Calculated properties

1. Fe<sub>6</sub>CoPt (space group #123), +3% (001) biaxial strain, out-of-plane dimension fixed: EAM (force field) energy relative to the unstrained cell 27.43 meV/atom, mean in-plane stress, positive in tension 11.80 GPa